Simulation summary

r2SCAN+rVV10 predicts that a shorted capacitor of wurtzite GaN (0001) between Mo-ended MoN(0001) electrodes (8 cation planes thick, NiAs-type MoN strained to fit the film, single domain) (remark: not checked against measurements; an interface reacted; carriers spilled into the film in r2SCAN+rVV10, so barriers and fields reflect a pinned band edge, not the interface) has an out-of-plane zero-field polarization of the structure in the film's middle (counted from the layered hexagonal structure) of 135.3 μC/cm² and an electric displacement field in the film's middle of 137.0 μC/cm².

ωB97M-V without VV10//ωB97X-D3(BJ) gives gaseous SiF3(NCO) (name: trifluoro(isocyanato)silane) (remark: not checked against measurements) a mean static electronic polarizability of 6.27 Å³.

rev-vdW-DF2 predicts that CH3CH2OH* + O* → CH3CH2O* + OH* on Mo(110) (remark: not checked against measurements) has a reaction energy (each species adsorbed separately) of -0.49 eV.

r2SCAN on r2SCAN+rVV10 geometries gives a surface Ti atom (bonded to 5 O, and to N of the adsorbate; 1.4 Å below the adsorbate-free surface's top heavy atom) beside reacted Hf(NMe2)4 (turned into C8H25HfN4 (with H from the slab, on O and Ti)) on hydroxylated (001) surface of anatase TiO2 with 4.7 terminal OH groups per nm² (0.78 nm⁻² coverage) (remark: the real surface's full reconstruction is left out; other products may be lower; less sure, as electrons probably drifted into a level that the hole pulls down) a Bader charge of Ti (with the core hole, counting its charge) of 2.04 e.

optB88-vdW//rev-vdW-DF2 gives the reaction TiCl* + H* → Ti* + HCl* on Al-terminated γ-TiAl(110) (remark: this method puts whole depositions too far uphill) a reaction energy (each species adsorbed separately) of 2.58 eV.

HISS gives F on O's site in amorphous InGaZnO4 of low density (5.24 g/cm³) (at an O site originally bonded to Zn at 2.00 Å, In at 2.04 Å, In at 2.05 Å) (remark: a learned potential made the glass; not checked against measurements; one site in one model) a reaction energy of filling the O vacancy (negative if favourable) (from ½F2, charge 0 when empty and +1 when filled, Fermi level at the conduction band minimum) of -3.85 eV and a reaction energy of filling the O vacancy (negative if favourable) (from ½F2, charge +2 when empty and +1 when filled, Fermi level at the conduction band minimum) of -4.72 eV.

scalar-relativistic PBE0 gives a free pair of neutral rhenium and mercury atoms (lowest-lying state found, measured from the free-atom dissociation limit) (remark: not checked against measurements; lacks spin-orbit coupling, which matters here) an interaction energy (2 Å apart) of 5.610 eV, an interaction energy (2.2 Å apart) of 2.325 eV, an interaction energy (2.4 Å apart) of 0.878 eV, an interaction energy (2.6 Å apart) of 0.260 eV and an interaction energy (2.8 Å apart) of 0.005 eV.

rev-vdW-DF2 predicts that the reaction CO* → C* + O* on Al/Ni-terminated NiAl(110) precovered with 4.3 CO per nm² (lateral cell area: 0.94 nm²) (remark: this method missed its lab check on clean surfaces' barriers) has an activation barrier from the adsorbed reactant of 1.63 eV, a reverse activation barrier from the separately adsorbed products of 2.03 eV, an energy of the transition state relative to the gas-phase reactant of 0.38 eV and an energy of the transition state less that on the clean surface, both relative to the gas of 0.11 eV.

r2SCAN+rVV10 predicts that OH adsorbed on aminated monoclinic HfO2(001), with 3.8 bridging NH2 and 3.8 bridging OH per nm² (coverage 0.95 per nm², intact) (remark: not checked against measurements; the surface is metastable, as it has a lower form) has an adsorption energy (negative if bound) of -1.60 eV.

optB88-vdW//r2SCAN+rVV10 predicts that the reaction O-H* + Hf(NMe2)4 → O-Hf(NMe2)3* + HNMe2 (Hf(NMe2)4 = tetrakis(dimethylamido)hafnium) at a full inhibitor layer of ethanol (bound by EtOH + OH* → C2H5O* + H2O; 5.4 per nm²) on OH-terminated amorphous Al2O3 (7.2 OH nm⁻²) (slab cell with a surface area of 1.11 nm²) (remark: not checked against measurements; a surface atom is drawn up, over an unknown barrier; one patch of a glass that a learned potential made; the slab has a lower form) has a reaction energy (from the separated reactants to the adsorbed products) of -0.58 eV and a reaction energy (from the separated reactants to the separated products) of -0.20 eV.

r2SCAN+rVV10 predicts that the etch step (*O)3Si(OH) + HCl(g) → (*O)2SiCl(OH) + *OH (HCl breaking the Si-O back bond) on amorphous SiO2 with 1.4 × 10¹⁴ free OH groups/cm² (reacting Si initially has O nearest neighbors at 1.62, 1.64, 1.64 and 1.66 Å and loses its bond to the one at 1.66 Å, 1.45 nm² cell) (remark: one patch of a glass that a learned potential made; one site of one small amorphous model; the surface is metastable, as it has a lower form) has a highest occupied level of the slab (before the step, relative to vacuum) of -8.00 eV and a lowest unoccupied level of the slab (before the step, relative to vacuum) of -2.21 eV.

scalar-relativistic r2SCAN gives an isolated pair of neutral Ar and Mn atoms (lowest electronic state found, positive if the Mn end is positive) a dipole moment (0.5 Å apart) of -0.31 D, a dipole moment (0.6 Å apart) of 1.85 D, a dipole moment (0.7 Å apart) of 3.17 D, a dipole moment (0.8 Å apart) of 2.45 D, a dipole moment (0.9 Å apart) of 1.73 D and a dipole moment (1 Å apart) of 0.61 D.

PBE0-D3(BJ) on r2SCAN+rVV10 geometries gives the reaction Si-O + HF → Si-F + H-O of one molecule with one Si-O bond in organosilicate glass (SiCOH) with one methyl group to three Si (modelled as Si30C10O55H30) (at one 1.62 Å bond picked as typical, with the attacked Si bonded to 4 O, and the leaving O to 2 Si at an angle of 132° to the bond) (remark: the glass is a bond-switching model) a calculated gap of the cell at Γ (before the molecule comes) of 7.95 eV, a calculated gap of the cell at Γ (with the molecule beside it, before it reacts) of 7.92 eV and a calculated gap of the cell at Γ (in the product) of 8.06 eV.

PBE0-D3(BJ)//ωB97X-D3(BJ) predicts that the gas-phase ion-pair formation e⁻ + Zr(NH2)3(NMe2) → Zr(NH2)2(NMe2)⁺ + NH2⁻ + e⁻ (remark: not checked against measurements) has a thermochemical threshold energy at 0 K of 9.03 eV.

RPBE + Boltzmann transport with electron-phonon scattering gives EuGe2-type calcium disilicide (remark: the same calculation in r2SCAN missed its lab check on Hall coefficients for a constant mean free path; the functionals disagree on the Hall coefficient's sign) an ordinary weak-field Hall coefficient at 295 K (negative if electron-like) (field along a) of 7.16 ×10⁻¹⁰ m³/C, an ordinary weak-field Hall coefficient at 295 K (negative if electron-like) (field along c) of -4.53 ×10⁻¹⁰ m³/C, an ordinary weak-field Hall coefficient at 295 K (negative if electron-like) (averaged over directions) of 3.26 ×10⁻¹⁰ m³/C and a phonon-limited Hall mobility at 295 K (from the means over directions) of 12 cm²/(V s).

PBE0-D3(BJ)//ωB97X-D3(BJ) gives the gas-phase dissociative ionization e⁻ + RuF2Cl2 → RuFCl2 + F⁺ + 2 e⁻ (remark: not checked against measurements; a ground state's spin is unsure) a thermochemical threshold energy at 0 K of 20.52 eV.